hybrid DFT (HSE06) predicts that NaLiH2Se2 in Pnn2 has a formation enthalpy of -0.67 eV per atom. vdW-DF-C09 gives hexagonal Ba-Ir-Cu-Zn compound Ba4IrCuZn2 in P-6m2, #187 (remark: doubtful: it includes the strain energy of another functional's geometry) a formation enthalpy of -0.09 eV per atom. LAK predicts that monoclinic SrP3 (strontium phosphide) in C2/m, #12 has a formation enthalpy of -0.75 eV per atom. DFT (LDA) gives tetragonal Sc2Ti2Ge2N in I4/mmm, #139 (remark: doubtful: it includes the strain energy of another functional's geometry) a formation enthalpy of -1.27 eV per atom. hybrid DFT (HSE06) predicts that monoclinic Cd3Hg2S3Se2 in C2, #5 has a formation enthalpy of -0.57 eV per atom. DFT (r2SCAN) gives orthorhombic Mg-V-Rh compound Mg5VRh6 in Cmmm, #65 a formation enthalpy of -0.55 eV per atom. DFT (r2SCAN) predicts that BiAlTe3 in P21/m (remark: doubtful: it includes the strain energy of another functional's geometry) has a formation enthalpy of -0.32 eV per atom. DFT (PBEsol) gives monoclinic ordered PtTe0.75Se1.25 in Pm, #6 a formation enthalpy of -0.35 eV per atom. PET-OMat-S (machine-learned potential) predicts that monoclinic Ga4Al5InP4Sb6 in Cm, #8 has a formation enthalpy of -0.22 eV per atom. HSE06+D3(BJ) gives TaBSe in R-3m (remark: doubtful: it includes the strain energy of another functional's geometry) a formation enthalpy of -0.95 eV per atom. PET-OMat-S (machine-learned potential) predicts that tetragonal CaRh2Ge2 (calcium rhodium germanide) in P4/nmm, #129 has a formation enthalpy of -0.73 eV per atom. r²SCAN+D3(BJ) predicts that monoclinic Sc2STe2 in Cm, #8 has a formation enthalpy of -1.49 eV per atom. DFT (LDA) predicts that β-V2O5 in P2_1/m, #11 (remark: doubtful: it includes the strain energy of another functional's geometry) has a formation enthalpy of -2.57 eV per atom. When V2O5 (Pmmn) is measured, the formation enthalpy is -2.31 eV/atom (298 K). SevenNet-l3i5+D3(BJ) (machine-learned potential) predicts that rhombohedral Sr2YSbO6 in R-3, #148 has a formation enthalpy of -2.79 eV per atom. PET-OMat-S (machine-learned potential) predicts that orthorhombic Pu2RuOsB8 (plutonium ruthenium osmium boride) in Amm2, #38 (remark: not the ground state) has a formation enthalpy of -0.54 eV per atom. DFT (r2SCAN) gives rhombohedral RbTlI2 (rubidium thallium iodide) in R3m, #160 a formation enthalpy of -1.34 eV per atom. hybrid DFT (HSE06) predicts that tetragonal Cd2SiGeP4 in I-4, #82 has a formation enthalpy of -0.21 eV per atom. rVV10 predicts that monoclinic TaMo3Se2S4Te2 in Cm, #8 has a formation enthalpy of -0.70 eV per atom. DFT (r2SCAN) predicts that Zr4CoNi in Cmme has a formation enthalpy of -0.25 eV per atom. DFT (r2SCAN) predicts that Zr2Ni2Sb in P4/mbm has a formation enthalpy of -0.61 eV per atom. DFT (r2SCAN) predicts that tetragonal Mg2Pt5AsP in P4mm, #99 has a formation enthalpy of -0.62 eV per atom. PET-OMat-S (machine-learned potential) predicts that NaBeP in P4/nmm has a formation enthalpy of -0.46 eV per atom. hybrid DFT (HSE06) gives chalcopyrite ZnGeN2 (remark: doubtful: two programs disagree under PBEsol) a formation enthalpy of -0.29 eV per atom. RPA@r²SCAN gives NaRuO3 in C2/m a formation enthalpy of -1.17 eV per atom. PET-OMat-S (machine-learned potential) gives monoclinic Rh-Co compound RhCo in P2/m, #10 a formation enthalpy of 0.06 eV per atom. DFT (r2SCAN) predicts that NbV5CoRh in Pmm2 has a formation enthalpy of -0.20 eV per atom. hybrid DFT (HSE06) gives tetragonal Ag-Cu compound AgCu in P4/mmm, #123 (remark: doubtful: it includes the strain energy of another functional's geometry) a formation enthalpy of 0.04 eV per atom. DFT (PBEsol) predicts that KAgF6 in R-3m has a formation enthalpy of -1.37 eV per atom. DFT (r2SCAN) gives cubic K4Ba4Hg4Bi3Sb in P-43m, #215 a formation enthalpy of -0.78 eV per atom. BLYP predicts that In4SeS in C2/m has a formation enthalpy of -0.45 eV per atom. optB88-vdW predicts that tetragonal FeRh4ZnSnPb in I-4m2, #119 (remark: doubtful: it includes the strain energy of another functional's geometry) has a formation enthalpy of -0.17 eV per atom. hybrid DFT (HSE06) gives BaPdSn in P213 (remark: doubtful: it includes the strain energy of another functional's geometry) a formation enthalpy of -0.86 eV per atom.